First-principles data

formula & system & method & remark & activation barrier (from the adsorbed state) [eV] \\
\hline
α-cristobalite SiO$_2$(101) surface with 4.9 single silanol groups/nm² & reaction O-SiH2(NEt2)* + NH2 → O-SiH2(NEtCHMe)* + NH3 (hydrogen abstraction by a radical; following O-H* + SiH2(NEt2)2 → O-SiH2(NEt2)* + HNEt2; the grafted Si is bonded to one O of the surface), 1.63 nm² supercell & HSE06-D3(BJ)//r2SCAN+rVV10 & not checked against measurements; depends by tenths of an eV on whether the radical is hydrogen-bonded; depends on whether the radical takes a hydrogen bond & 0.41 \\